crystal, space group, functional, E_f [eV atom⁻¹]
trigonal SrMoTeO6, "P312, No. 149", HSE06, -1.82